Simulation summary

O-vacancy defect in a-In-Ga-Zn-O of metal composition In:Ga:Zn = 5:1:3 (atomic), E$_{F}$ − E$_{CBM}$ = 0, Δμ = 0 with respect to ½O$_{2}$ | r²SCAN (remark: a learned potential made the glass; not checked against measurements) | standard deviation of the site-dependent formation energy for the charge state q = +2 0.54 eV
monoclinic gallia, nickel dopant on a gallium site, charge -1, spin 1, on the Ga site with 6 O at a mean 2.00 Å, about Cs symmetry, nucleus: O with 3 Ga at 1.84 to 2.03 Å and 1 Ni at 2.06 Å, 2.06 Å from the atom with the most spin | HSE | isotropic part of the ¹⁷O hyperfine tensor -19.5 MHz | ¹⁷O anisotropic hfi parameter (A∥ − a)/2 -4.45 MHz | eQV_zz/h at the ¹⁷O nucleus -3.09 MHz | asymmetry parameter η 0.81 | spin-up minus spin-down electron count in the atom's Voronoi cell 0.040 electrons | integrated s spin density inside the atomic PAW sphere 0.004 electrons
La–Ce co-doped polar o-phase ZrO$_{2}$ (Pca2_1) with La on 12.5% and Ce on 6.25% of cation sites, compensated by vacancies on 3.12% of O sites, no applied stress, one SQS realization with cell contents Zr$_{26}$La$_{4}$Ce$_{2}$O$_{62}$ | r2SCAN+rVV10 (remark: the polar phase is strongly distorted) | volume per cation 35.61 Å³ | mean polar shift of the anions from ideal fluorite positions 0.176 angstrom
surface reaction CH$_{3}$C(O)O_ads → CH$_{2}$C(O)O_ads + H_ads on single-crystal Ir(211) | RPBE//rev-vdW-DF2 (remark: not checked against measurements) | ΔE$_{rxn}$ (species adsorbed separately) 0.85 eV
NaTl (sodium thallide) in Fd-3m, No. 227, r2SCAN lattice parameters and atomic positions | r2SCAN + Boltzmann transport with a constant relaxation time (remark: this method missed its lab check on Hall coefficients for a constant mean free path; the lattice has imaginary phonons at 295 K in one or more functionals) | ordinary R$_{H}$ at 295 K (low-field limit, negative if electron-like) -3.21 ×10⁻¹⁰ m³/C
amorphous In-Ga-Zn oxide (In:Ga:Zn = 1:1:2), Ga atom (neighbours O at 1.83, 1.84 and 1.87 Å; nearest metal Zn at 2.95 Å; 1.78 Å from the defect) with the most spin in its sphere at an O vacancy (charge +1; the missing O was bonded to 1 Ga and 2 Zn; nearest metals Ga at 1.8 Å, Zn at 2.0 Å, Zn at 2.4 Å, Zn at 3.5 Å and Zn at 3.7 Å) | LAK on r2SCAN geometries (remark: not checked against measurements; a learned potential made the glass; the isotropic part lacks core polarization; this form is never the stable one in HSE06) | ⁶⁹Ga isotropic hyperfine coupling constant 1450 MHz | gallium-69 principal hyperfine value of least magnitude 1387 MHz | gallium-69 principal hyperfine parameter A of intermediate magnitude 1391 MHz | gallium-69 principal hyperfine parameter A of largest magnitude 1572 MHz
α-cristobalite SiO$_{2}$ cut along the (101) plane and hydroxylated to 4.9 Q³ Si–OH groups per nm², etch step (*O)3SiF + CH3F(g) → (*O)2SiF2 + *OCH3 (CH3F breaking the Si-O back bond), 1.63 nm² slab model | transition-state theory on rev-vdW-DF2//r2SCAN+rVV10 (remark: r2SCAN+rVV10 missed its lab check on barriers) | log10 of the rate of passage through the TS in s⁻¹ per free site from the gas-phase reactant at 1 Torr and 25 °C -36.1 | log10 of the rate of passage through the TS in s⁻¹ per free site from the gas-phase reactant at 1 Torr and 250 °C -19.7 | log10 of the rate of passage through the TS in s⁻¹ per free site from the gas-phase reactant at 1 Torr and 600 °C -10.8 | log10 of the rate constant in s⁻¹ for reaction from the adsorbed state at 25 °C -32.4 | log10 of the rate constant in s⁻¹ for reaction from the adsorbed state at 250 °C -13.5 | log10 of the rate constant in s⁻¹ for reaction from the adsorbed state at 600 °C -3.4
N on O's site in amorphous In-Ga-Zn oxide (In:Ga:Zn = 3:2:1), at an O site originally bonded to Ga at 1.98 Å, Ga at 2.11 Å, In at 2.12 Å, In at 2.19 Å | HISS (remark: a learned potential made the glass; not checked against measurements, and a related check on crystals missed; one site in one model) | (+/-) transition level below the conduction band 1.51 eV | (+/-) transition level above the valence band 1.80 eV
In-Ga-Zn oxide (amorphous, 4:2:3 metal atomic ratio), O atom (bonded to 3 In and 1 Zn; to 3 In without the defect; 2.54 Å from the defect) at an O vacancy holding one H (charge +1; as H on metal; the missing O was bonded to 1 In, 1 Ga and 1 Zn; nearest metals Ga at 2.0 Å, Zn at 2.0 Å, In at 2.2 Å, In at 3.2 Å and In at 3.3 Å) | HSE06 on r2SCAN geometries (remark: such values missed their lab check; a learned potential made the glass; includes a lasting rearrangement of the glass) | NQCC C_Q for ¹⁷O -2.00 MHz
polar orthorhombic (Pca21) HfO2 with Nb on 6.25% of the cation sites and N on 3.12% of the anion sites, stress-free, one quasi-random Hf30Nb2O62N2 cell, uniform polarization reversal with the polar and spacer layers swapping roles | LDA (remark: the same calculation in r2SCAN+rVV10 missed its lab check; real films switch at far lower fields) | E$_{c}$,int from the path's maximum slope, forward direction 19.4 MV/cm | intrinsic coercive field from the maximum slope of the switching path, backward 19.8 MV/cm
gas-phase Ag-atom loss from the Ag(PH$_{3}$)⁺ cation to form PH$_{3}$⁺ | ωB97M-V//ωB97X-D3(BJ) (remark: not checked against measurements) | ΔE of dissociation at 0 K 4.35 eV
loss of Cl⁻ from gaseous HfCl$_{4}$(PH$_{3}$)⁻ to give HfCl$_{3}$(PH$_{3}$) | ωB97M-V//ωB97X-D3(BJ) (remark: not checked against measurements) | ΔE of dissociation at 0 K 2.58 eV
clean Cu(111), reaction [C5H7O2]* + Hf(MeCp)2Me(OMe) → Me* + [C5H7O2]Hf(MeCp)2(OMe)* (Hf(MeCp)2Me(OMe) = methoxo(methyl)bis(methylcyclopentadienyl)hafnium) at a full inhibitor layer of acetylacetone (enol) (bound by Hacac → C5H7O2* + ½ H2; 2.7 per nm²), 1.48 nm² supercell, gas pressure 10 Pa | transition-state theory on r2SCAN+rVV10 (remark: not checked against measurements; from a constrained structure, not a true saddle; the true top may be higher; with estimated vibrations) | Arrhenius activation energy of the reaction from the adsorbed state at 250 °C 0.88 eV | log10 of the attempt frequency for reaction from the adsorbed state in s⁻¹ at 250 °C 11.6 | lg(k/s⁻¹) for the reaction starting from the adsorbed state, 250 °C 3.1 | log10 of the reactive sticking coefficient at 250 °C -10.2
gaseous TiCpF2⁺, cation of: (cyclopentadienyl)difluorotitanium | ωB97M-V//ωB97X-D3(BJ) | spin multiplicity of the ground state 1
unsupported 3-cation-layer Hf$_{0.5}$Zr$_{0.5}$O$_{2}$ (-111) slab cleaved from the monoclinic P21/c phase, alternating planes of hafnium and zirconium, uptake of 4 H$_{2}$O per 44 Å² cell on each face | r2SCAN on r2SCAN+rVV10 geometries (remark: not checked against measurements; some molecules are loosely bound and turn easily; sensitive to the arrangement of H) | absolute electrostatic potential energy difference between the vacuum regions on either side of the slab 0.02 eV
solute C$_{3}$H$_{7}$NO$_{2}$S in liquid H2O, singlet, protonated at amine N and thiol S; ligand, in any protonation state: L-cysteinate | ωB97M-V/SMD//B3LYP-D4 with no outer waters | HOMO energy -9.491 eV | E$_{LUMO}$ (possibly a diffuse state) 0.813 eV | solvation free energy (continuum model) -167.0 kJ/mol | μ 14.12 D